At the HSE06 level, an adatom of N on free-standing monolayer 1T-HfSe2 (remark: the same atoms are lower as another defect; not checked against measurements) shows an E_f(q = 0), N2 gas reference of 3.42 eV. According to HSE06, an Ir atom occupying a Hf lattice site in monoclinic HfO2 (charge state 0, total spin 1/2, approximate point group C1) has a total spin-up minus spin-down population of the Hf atoms of 0.01 electrons, a total spin-up minus spin-down population of the Ir atoms of 0.75 electrons and a total spin-up minus spin-down population of the O atoms of 0.24 electrons. At the rev-vdW-DF2 level, the band of the O-H stretch of hydrogen-bonded OH bonded to Si (one mode per cell) at the reacting site before the step O-H* + O-HfI3* → (O)2HfI2* + HI (earlier: HfI4 binds at O-H and loses I as HI) on amorphous SiO2 with 4.1 OH/nm² (1.5 nm² surface cell) (remark: one small patch, and a learned potential made the glass) shows a mean bond distance of the stretching bonds of 0.987 Å. At the optB88-vdW//rev-vdW-DF2 level, the reaction Zr(Cp)* → Zr* + (Cp)* on Al-terminated D023-ZrAl3(110) (remark: the same calculation in rev-vdW-DF2 missed its lab check) shows an E_a from the adsorbed reactant of 2.50 eV.